Simulation summary

DFT-HSE06 gives ordered Ga0.75Al0.25P0.75As0.25 (Pmm2) a theoretical widest band gap in the vicinity of the Fermi level of 2.074 eV and a theoretical electronic gap between occupied and empty levels of 2.074 eV.